crystal; space group; system; method; result
O7 Sn2 Ta2; C2/m, monoclinic; +2% biaxial strain in the (001) plane; r2SCAN; "longest distance from Ta to its first shell of neighbours 1.968 Å; strain normal to the (001) plane -1.996 %"
Pt1 Se4 Ta1; P2/m, monoclinic; at 2 GPa; r²SCAN+D3(BJ); "longest distance from Ta to its first shell of neighbours 2.593 Å; change in volume -4.875 %"
Pt1 Ta1 Te5; Cmcm, orthorhombic; +3% biaxial strain in the (010) plane; r²SCAN+D3(BJ); "longest distance from Ta to its first shell of neighbours 2.990 Å; strain normal to the (010) plane -1.984 %"
Pd1 Ta3; Cmmm, orthorhombic; at 4 GPa; r2SCAN; "longest distance from Ta to its first shell of neighbours 3.447 Å; change in volume -1.844 %"
Co1 Ge2 Ir1 Ta2; Pmc21, orthorhombic; +1.2% biaxial strain in the (100) plane; r2SCAN; "longest distance from Ta to its first shell of neighbours 3.424 Å; strain normal to the (100) plane -1.322 %"
Pt2 Se3 Ta1 Te3; Cm, monoclinic; at 8 GPa; r²SCAN+D3(BJ); "longest distance from Ta to its first shell of neighbours 2.789 Å; change in volume -13.47 %"
Ru1 Ta5; C2/m, monoclinic; -1.5% biaxial strain in the (001) plane; r2SCAN; "longest distance from Ta to its first shell of neighbours 3.363 Å; strain normal to the (001) plane 1.515 %"
O7 Ta1 Y3; Cmcm, orthorhombic; -2% biaxial strain in the (010) plane; r2SCAN; "longest distance from Ta to its first shell of neighbours 1.973 Å; strain normal to the (010) plane 1.417 %"
Mo5 Ta3; Imm2, orthorhombic; at 8 GPa; r2SCAN; "longest distance from Ta to its first shell of neighbours 3.203 Å; change in volume -2.982 %"
Nb4 Ru5 Ta1; P2/m, monoclinic; +1.6% uniaxial strain along [001]; r2SCAN; "longest distance from Ta to its first shell of neighbours 2.653 Å; mean transverse strain -0.540 %"
C4H12Br6O4Ta2; P-1; -3% biaxial strain in the (001) plane; HSE06+D3; "longest distance from Ta to its first shell of neighbours 1.813 Å; strain normal to the (001) plane 1.224 %"
BaTa2Se2S4; Cm; at 2 GPa; HSE06; "longest distance from Ta to its first shell of neighbours 2.821 Å; change in volume -4.291 %"
In1 O4 Ta1; Cmcm, orthorhombic; -2.4% biaxial strain in the (001) plane; HSE06; "longest distance from Ta to its first shell of neighbours 1.882 Å; strain normal to the (001) plane 1.979 %"
Ta2 Zn1; Fmmm, orthorhombic; -; r2SCAN; longest distance from Ta to its first shell of neighbours 3.564 Å
B6 Ta5 Zr1; C2/m, monoclinic; -1% biaxial strain in the (001) plane; r2SCAN; "longest distance from Ta to its first shell of neighbours 2.342 Å; strain normal to the (001) plane 0.633 %"
Co4 Nb3 P4 Ta1; Pm, monoclinic; at 6 GPa; r2SCAN; "longest distance from Ta to its first shell of neighbours 2.972 Å; change in volume -2.187 %"
Cu5 Pt1 Ta1 Ti1; Pmm2, orthorhombic; -1.2% biaxial strain in the (001) plane; r2SCAN; "longest distance from Ta to its first shell of neighbours 2.760 Å; strain normal to the (001) plane 1.335 %"
Pt1 S4 Se2 Ta2; C2/m, monoclinic; at 1.5 GPa; r²SCAN+D3(BJ); "longest distance from Ta to its first shell of neighbours 2.610 Å; change in volume -3.467 %"
S1 Ta4 Te7; Pm, monoclinic; +4.5% biaxial strain in the (001) plane; r²SCAN+D3(BJ); "longest distance from Ta to its first shell of neighbours 2.865 Å; strain normal to the (001) plane -2.671 %"